[r2SCAN molecular dynamics] H-terminated Ge(100)-(2×1) (one H per dimer atom), recoil ejection of H from the surface, initial kinetic energy 3.262 eV on the highest H atom (1 H-Ge bond to the surface), velocity 25° from the outward normal at a random open azimuth, 1.28 nm² cell, 0 K, one trajectory: magnetic moment from the spin density inside the H's atomic spheres at a simulation time of 2.73 fs = 0.00 μB, magnetic moment from the spin density inside the H's atomic spheres at a simulation time of 6.02 fs = 0.25 μB, magnetic moment from the spin density inside the H's atomic spheres at a simulation time of 12.08 fs = 0.34 μB